NiS2 (P63mc), -2.4% uniaxial strain along [11-20]
functional: rVV10
N(E) within ~0.2 eV of EF: 0.376 states/eV per atom
E(ε) − E(0): 4.220 meV atom⁻¹
applied uniaxial stress (σ > 0 for tension): -3.414 GPa